surface-fluorinated monoclinic ZrO₂(-111) (F coverage: 18.0 atoms/nm²), reaction Zr* + 4 F* + 3 Sn(acac)2(g) → Zr vacancy + ZrF(acac)3(g) + 3 SnF(acac)(g) at a top Zr atom (originally bonded to already come out onto the surface, 6.4 Å from its site, and has 6 F), 1.33 nm² cell of a rebuilt version of the surface
functional: RPBE//r2SCAN+rVV10
remark: r2SCAN+rVV10 missed its lab check on which materials etch; the surface has many rebuilt forms, and lower ones may exist; the surface is metastable, as it has a lower form
overall energy of reaction per atom etched: 0.26 eV

shandite-type Pd₃Pb₂Se₂, crystal structure from r2SCAN
functional: PBEsol
ρλ along the a axis at constant λ: 39.5 ×10⁻¹⁶ Ω m²
ρ₀λ product along c (constant mean free path approximation): 29.7 ×10⁻¹⁶ Ω m²
ρ0λ from the directionally averaged conductivity in the constant-mean-free-path approximation: 35.6 ×10⁻¹⁶ Ω m²

the reaction cyclo[C(C)CCHCHCH]* → CCHCHCHCC* on Al/Sc-terminated Al3Sc(111)
functional: harmonic transition-state theory on r2SCAN+rVV10//rev-vdW-DF2
remark: the same calculation in rev-vdW-DF2 missed its lab check on barriers
base-10 logarithm of the forward reaction rate constant in s⁻¹ at 200 °C: 5.0
base-10 logarithm of the forward reaction rate constant in s⁻¹ at 300 °C: 6.6
base-10 logarithm of the forward reaction rate constant in s⁻¹ at 400 °C: 7.7
log10 of the reverse rate constant in s⁻¹ at 300 °C: 10.8

low-density amorphous structure of InGaZnO₄ at 5.24 grams per cubic centimetre, Ga atom (bonded to 4 O; 3.50 Å from the defect) at an O vacancy holding one H (charge -1; as H on metal; the missing O was bonded to 2 In and 1 Ga; nearest metals In at 1.6 Å, In at 2.0 Å, In at 2.9 Å, In at 3.5 Å and Ga at 3.5 Å)
functional: LAK on r2SCAN geometries
remark: such values missed their lab check; a learned potential made the glass; metals trap two of the electrons, and in HSE06 such forms are almost never as stable as charge +1
nuclear quadrupole coupling constant C_Q of ⁷¹Ga: -16.2 MHz

a-Si₃N₄, one Ne atom, passing through a ring of 6 Si and 6 N at one periodic cell's bottleneck, centred 1.69 Å from the nearest atom of the undisturbed structure, closest contact 2.15 Å between Ne of the gas and N of the glass
functional: transition-state theory on r2SCAN+rVV10
remark: not checked against measurements; a learned potential made the glass; bonds of the glass change; the top is approximate, as no saddle converged; uncertain by an order of magnitude or more; a real film may be far more permeable
decadic logarithm of the gas permeability coefficient in mol·m⁻¹·s⁻¹·Pa⁻¹ for that cell at infinite dilution and 25 °C: -89.4
decadic logarithm of the gas permeability coefficient in mol·m⁻¹·s⁻¹·Pa⁻¹ for that cell at infinite dilution and 200 °C: -61.5
decadic logarithm of the gas permeability coefficient in mol·m⁻¹·s⁻¹·Pa⁻¹ for that cell at infinite dilution and 400 °C: -47.3
decadic logarithm of the gas permeability coefficient in mol·m⁻¹·s⁻¹·Pa⁻¹ for that cell at infinite dilution and 900 °C: -33.0

reaction CH3C(CH2)C(CH2)(CH3)O* → dmbd* + O* on Ru(10-11), dmbd: 2,3-dimethylbutadiene
functional: r2SCAN+rVV10//rev-vdW-DF2
remark: the same calculation in rev-vdW-DF2 missed its lab check
reaction barrier measured from the adsorbed reactant: 0.43 eV

amorphous oxide of In and Ga in the atomic ratio 3:1, In atom (bonded to 5 O; to 4 O without the defect; 3.37 Å from the defect) at interstitial H (charge -1; as H on metal; nearest metals In at 1.8 Å, In at 1.9 Å, Ga at 3.1 Å, In at 3.2 Å and In at 3.4 Å)
functional: r2SCAN
remark: not checked against measurements; a learned potential made the glass; usually not the lowest form at this charge; includes a lasting rearrangement of the glass; without the cell's charged background, about 0.2 eV higher per unit of positive charge; with the core hole its sign may differ
ΔEB(In 1s, initial state) with respect to the pristine-film In average: 0.32 eV
initial-state ΔBE(In 1s) vs. the same atom without the defect: -0.22 eV

the reaction SiCl2CH3* → SiClCH3* + Cl* on Si-terminated TiSi(210) (axes b < c < a)
functional: harmonic transition-state theory on rev-vdW-DF2
remark: this method missed its lab check on barriers
base-10 logarithm of the forward reaction rate constant in s⁻¹ at 200 °C: 11.8
base-10 logarithm of the forward reaction rate constant in s⁻¹ at 300 °C: 12.1
base-10 logarithm of the forward reaction rate constant in s⁻¹ at 400 °C: 12.2
lg(k_rev/s⁻¹) at 300 °C, site-normalised, unit coverages: 11.7

amorphous Al2O3 with 7.2 OH per nm², C atom (bonded to H and 2 C) of intact adsorbed hexafluoroacetylacetone (enol), coverage 0.90 per nm²
functional: r2SCAN ΔSCF on r2SCAN+rVV10 geometries
remark: not checked against measurements; one small patch, and a learned potential made the glass; the surface is metastable, as it has a lower form; less sure, as electrons probably drifted into a level that the hole pulls down
C 1s core-level shift relative to C bonded to H and 2 C in gas-phase Hhfac: -1.24 eV
final-state (screening) part of the C 1s shift (relative to C bonded to H and 2 C in gaseous Hhfac): -0.96 eV

cyclo[CH(SiCl3)CHCHCHCH] adsorbed on Si-terminated C54-TiSi2(111)
functional: rev-vdW-DF2
shortest C-Si distance (adsorbate C, surface Si): 1.98 Å
d_max(Cl-Si) within the adsorbate: 2.06 Å
Si–C bond length in the adsorbate: 1.88 Å
maximum C–C bond distance in the adsorbate: 1.55 Å

the gas-phase dissociative electron attachment e⁻ + Si(NCO)4 → Si(NCO)3⁻ + NCO
functional: r2SCAN-D4//ωB97X-D3(BJ)
remark: not checked against measurements
thermodynamic energy threshold E_thr at 0 K: 2.48 eV

Cu₂O(100) with 5.6×10¹⁴ cm⁻² bridging OH (copper native oxide model), MoCl5 adsorbed on a full inhibitor layer of butylphosphonic acid (bound by BuPO3H2 + OH* → PC4H10O3* + H2O; 5.6 per nm²), 1.43 nm² surface unit cell
functional: optB88-vdW//r2SCAN+rVV10
remark: not checked against measurements; the adsorbed precursor is ionized, so this holds only at about one per cell
adsorption energy for molecular (undissociated) adsorption, negative if favorable: -0.88 eV